First-principles data

We ran r²SCAN on hexagonal YPdAs [P-62m, no. 189] and found that its average Bader volume of Y is 14.8 Å3, its average Bader volume of Pd is 20.6 Å3 and its average Bader volume of As is 22.6 Å3.
We ran r²SCAN+rVV10 on hexagonal Mo2Se3S [P-6m2, no. 187] and found that its average Bader volume of Mo is 13.5 Å3, its average Bader volume of Se is 23.7 Å3 and its average Bader volume of S is 21.9 Å3.
When tetragonal HfTiPdAu [P4mm, no. 99] is calculated with r²SCAN, the average Bader volume of Hf is 16.6 Å3, the average Bader volume of Ti is 12.3 Å3, the average Bader volume of Pd is 19.2 Å3 and the average Bader volume of Au is 21.7 Å3.
When LaPd6Al12 [R-3m] is calculated with r²SCAN, the average Bader volume of La is 24.7 Å3, the average Bader volume of Pd is 28.8 Å3 and the average Bader volume of Al is 10.5 Å3.
We ran r²SCAN on monoclinic Mg17AgAl11 [Cm, no. 8] and found that its average Bader volume of Mg is 8.2 Å3, its average Bader volume of Ag is 39.8 Å3 and its average Bader volume of Al is 35.4 Å3.
When rhombohedral CaYMg17 [R3m, no. 160] is calculated with r²SCAN, the average Bader volume of Ca is 18.2 Å3, the average Bader volume of Y is 24.2 Å3 and the average Bader volume of Mg is 17.2 Å3.
When orthorhombic NbGa2 [Pnma, no. 62] is calculated with r²SCAN, the average Bader volume of Nb is 15.9 Å3 and the average Bader volume of Ga is 16.2 Å3.
We ran r²SCAN on ScNb5C5 [C2/m] and found that its average Bader volume of Sc is 8.4 Å3, its average Bader volume of Nb is 13.1 Å3 and its average Bader volume of C is 12.2 Å3.
When BaPd4B [Pnma] is calculated with r²SCAN, the average Bader volume of Ba is 23.2 Å3, the average Bader volume of Pd is 18.5 Å3 and the average Bader volume of B is 7.3 Å3.
When NaTl2MoF6 [Fm-3m] is calculated with r²SCAN+U, the average Bader volume of Na is 7.5 Å3, the average Bader volume of Tl is 27.2 Å3, the average Bader volume of Mo is 12.1 Å3 and the average Bader volume of F is 14.3 Å3.
When monoclinic La4AsP2Te [P2/m, no. 10] is calculated with r²SCAN+rVV10, the average Bader volume of La is 23.0 Å3, the average Bader volume of As is 36.6 Å3, the average Bader volume of P is 33.5 Å3 and the average Bader volume of Te is 40.1 Å3.
We ran r²SCAN on monoclinic Y3Rh2Si4 [C2/m, no. 12] and found that its average Bader volume of Y is 15.3 Å3, its average Bader volume of Rh is 21.1 Å3 and its average Bader volume of Si is 20.1 Å3.
When orthorhombic Pt2TiIn [Pmmn, no. 59] is calculated with r²SCAN, the average Bader volume of Pt is 20.6 Å3, the average Bader volume of Ti is 9.7 Å3 and the average Bader volume of In is 14.8 Å3.
When orthorhombic ZrIr [Cmcm, no. 63] is calculated with r²SCAN, the average Bader volume of Zr is 12.7 Å3 and the average Bader volume of Ir is 23.9 Å3.
When cubic YNi4Pd [F-43m, no. 216] is calculated with r²SCAN, the average Bader volume of Y is 13.0 Å3, the average Bader volume of Ni is 12.6 Å3 and the average Bader volume of Pd is 17.9 Å3.
We ran r²SCAN on triclinic Ag6In2Sn [P-1, no. 2] and found that its average Bader volume of Ag is 18.8 Å3, its average Bader volume of In is 19.2 Å3 and its average Bader volume of Sn is 21.4 Å3.
When rhombohedral LaBiO3 [R-3, no. 148] is calculated with r²SCAN, the average Bader volume of La is 19.7 Å3, the average Bader volume of Bi is 21.1 Å3 and the average Bader volume of O is 15.2 Å3.
When ReRh2Pt2 [I4/mmm] is calculated with r²SCAN, the average Bader volume of Re is 13.7 Å3, the average Bader volume of Rh is 13.7 Å3 and the average Bader volume of Pt is 15.7 Å3.
When orthorhombic SrLaAgAu [Amm2, no. 38] is calculated with r²SCAN, the average Bader volume of Sr is 20.7 Å3, the average Bader volume of La is 26.4 Å3, the average Bader volume of Ag is 33.4 Å3 and the average Bader volume of Au is 35.5 Å3.
When In3Ga2Sn3 [Immm] is calculated with r²SCAN, the average Bader volume of In is 24.6 Å3, the average Bader volume of Ga is 20.7 Å3 and the average Bader volume of Sn is 27.4 Å3.
We ran r²SCAN+rVV10 on triclinic C15H17Cl2NO2 [P-1, no. 2] and found that its average Bader volume of C is 8.6 Å3, its average Bader volume of H is 6.5 Å3, its average Bader volume of O is 15.4 Å3, its average Bader volume of N is 10.9 Å3 and its average Bader volume of Cl is 29.3 Å3.
We ran r²SCAN on Sc4RhAgGa2 [R-3m] and found that its average Bader volume of Sc is 11.5 Å3, its average Bader volume of Rh is 27.6 Å3, its average Bader volume of Ag is 25.3 Å3 and its average Bader volume of Ga is 24.6 Å3.
When monoclinic Ba2Sr5Ca5 [C2/m, no. 12] is calculated with r²SCAN, the average Bader volume of Ba is 47.9 Å3, the average Bader volume of Sr is 40.4 Å3 and the average Bader volume of Ca is 65.9 Å3.
We ran r²SCAN on cubic HfTiCoRh [F-43m, no. 216] and found that its average Bader volume of Hf is 13.2 Å3, its average Bader volume of Ti is 10.2 Å3, its average Bader volume of Co is 16.4 Å3 and its average Bader volume of Rh is 22.2 Å3.
When monoclinic AcBi3S6 [P21/m, no. 11] is calculated with r²SCAN+rVV10, the average Bader volume of Bi is 22.6 Å3, the average Bader volume of Ac is 23.6 Å3 and the average Bader volume of S is 29.1 Å3.
We ran r²SCAN on orthorhombic Ni3B [Pnma, no. 62] and found that its average Bader volume of Ni is 9.9 Å3 and its average Bader volume of B is 6.9 Å3.
We ran r²SCAN+rVV10 on monoclinic C12H21NO2 [Cc, no. 9] and found that its average Bader volume of C is 7.8 Å3, its average Bader volume of H is 6.0 Å3, its average Bader volume of O is 14.5 Å3 and its average Bader volume of N is 23.6 Å3.
When monoclinic Er2OBr3 [C2/m, no. 12] is calculated with r²SCAN+rVV10, the average Bader volume of Er is 15.3 Å3, the average Bader volume of O is 13.0 Å3 and the average Bader volume of Br is 33.7 Å3.
When orthorhombic Sc4SnBiN [Cmcm, no. 63] is calculated with r²SCAN, the average Bader volume of Sc is 12.2 Å3, the average Bader volume of Sn is 41.0 Å3, the average Bader volume of Bi is 41.0 Å3 and the average Bader volume of N is 14.4 Å3.
We ran r²SCAN on orthorhombic Sc3Pd [Pnma, no. 62] and found that its average Bader volume of Sc is 15.4 Å3 and its average Bader volume of Pd is 37.1 Å3.
We ran r²SCAN+rVV10 on orthorhombic KTh2Se6 [Immm, no. 71] and found that its average Bader volume of K is 21.2 Å3, its average Bader volume of Th is 21.0 Å3 and its average Bader volume of Se is 31.6 Å3.
We ran r²SCAN+U+rVV10 on monoclinic K2CuVCl6 [C2, no. 5] and found that its average Bader volume of K is 20.9 Å3, its average Bader volume of Cu is 12.9 Å3, its average Bader volume of V is 9.5 Å3 and its average Bader volume of Cl is 28.1 Å3.